{"formula": "Cs2HgCd2Te4", "sg": "Ibam, no. 72", "case": "V_Cd (q = 0), Cd-rich regime", "xc": "r2SCAN+rVV10", "ΔEf [eV]": 2.0}
{"formula": "Th4AgHg", "sg": "I422, no. 97", "case": "V_Hg (q = 0), Hg-rich regime", "xc": "r2SCAN+rVV10", "ΔEf [eV]": 1.6}
{"formula": "Al38VN39", "sg": "P31m, no. 157", "case": "v_N (q = 0), N-rich regime", "xc": "r²SCAN", "ΔEf [eV]": 4.7}
{"formula": "ordered In0.5Ga0.5As", "sg": "Pna2_1, no. 33", "case": "V_In (q = 0), In-rich regime", "xc": "r2SCAN+rVV10", "ΔEf [eV]": 3.6}
{"formula": "PdSc4Ge3O14", "sg": "R-3m, no. 166", "case": "V_O (q = 0), O-rich regime", "xc": "r²SCAN", "ΔEf [eV]": 2.5}
{"formula": "LiBTeO5", "sg": "P2_1/c, no. 14", "case": "V_O (q = 0), O-rich regime", "xc": "r²SCAN", "ΔEf [eV]": 2.2}
{"formula": "Lu7HfW11SbO48", "sg": "P1, no. 1", "case": "V_O (q = 0), O-rich regime", "xc": "r²SCAN", "ΔEf [eV]": 1.7}
{"formula": "RbBiS2", "sg": "R-3m", "case": "neutral S vacancy, S-rich", "xc": "r2SCAN+rVV10", "ΔEf [eV]": 2.5}
{"formula": "NiRh3O8", "sg": "Pmmm, no. 47", "case": "V_O (q = 0), O-rich regime", "xc": "r²SCAN", "ΔEf [eV]": 0.9}
{"formula": "BaIrGe3", "sg": "Cmcm, no. 63", "case": "V_Ba (q = 0), Ba-rich regime", "xc": "r²SCAN", "ΔEf [eV]": 3.9}
{"formula": "Gd3CuO6", "sg": "P-1, no. 2", "case": "V_O (q = 0), O-rich regime", "xc": "r²SCAN", "ΔEf [eV]": 2.1}
{"formula": "HgCd3TeSe3", "sg": "R3m, no. 160", "case": "V_Cd (q = 0), Cd-rich regime", "xc": "r2SCAN+rVV10", "ΔEf [eV]": 2.8}
{"formula": "SrIr2BeB", "sg": "Fdd2", "case": "neutral Be vacancy, Be-rich", "xc": "r²SCAN", "ΔEf [eV]": 2.3}
{"formula": "TiMn2Co4Sb3", "sg": "I-4m2, no. 119", "case": "V_Co (q = 0), Co-rich regime", "xc": "r²SCAN", "ΔEf [eV]": 0.1}
{"formula": "Ag3Nb4O12", "sg": "R3, no. 146", "case": "V_O (q = 0), O-rich regime", "xc": "r²SCAN", "ΔEf [eV]": 1.1}
{"formula": "Zn15SiSe6S10", "sg": "R3m, no. 160", "case": "V_Zn (q = 0), Zn-rich regime", "xc": "r2SCAN+rVV10", "ΔEf [eV]": 0.1}